Ru2CuNiAl4 [P4mm] by DFT-PBEsol (remark: without LO-TO splitting) => maximum zone-center phonon frequency (no LO-TO splitting) 363 cm⁻¹
tetragonal Al$_{2}$Sc$_{3}$Ga$_{2}$N$_{7}$ [I4mm] by DFT-r2SCAN => density ρ 5.005 g/cm^3, average nearest-neighbor distance 2.065 Å, lattice constant a 3.077 Å, cell length c 29.87 Å, d$_{avg}$ (Al site to first-shell neighbours) 2.099 Å
AgSeO3 [P21/m] by GW (G0W0 from PBEsol) => calculated direct band gap 1.698 eV
orthorhombic HfCoGe [Pnma], +4.5% biaxial strain parallel to (010) by AM05 => density of states within about 0.4 eV of the Fermi energy 0.752 states/eV per atom
orthorhombic ordered Hg$_{0.25}$Zn$_{0.75}$S [Amm2], Ima2-type ordering by Stillinger-Weber (force field) => energy difference ΔE with respect to the P-43m ordered configuration 5.031 meV atom⁻¹
triclinic C$_{4}$N$_{5}$Te$_{3}$ [P-1], at 4.5 GPa by HSE06+D3(BJ) => atomic volume 14 Å³/atom
trigonal HfWS$_{2}$Te$_{2}$ [P3m1] by SevenNet-0 (machine-learned potential) (remark: doubtful: it includes the strain energy of another functional's geometry) => formation enthalpy -0.8 eV per atom
orthorhombic AlSeCl [Pmmn], at 0.5 GPa by rev-vdW-DF2 => calculated direct band gap 1.388 eV